Computed values

Q: What does r2SCAN give for BeCo₂(101) surface (space group I4/mcm)?
A: The surface energy σ is 2.6 J/m^2.

Task: estimate the r2SCAN result for the (20-1) surface of AlBO3 (space group C2/m).
Answer: surface energy σ 0.2 J/m^2

Q: What does r2SCAN give for TcW₄(011̄8) surface (space group R3̄m)?
A: The surface energy σ is 3.5 J/m^2.

Q: What does r²SCAN+rVV10 give for the (01-18) surface of Bi2Po2Te (space group R3m)?
A: The surface energy σ is 0.4 J/m^2.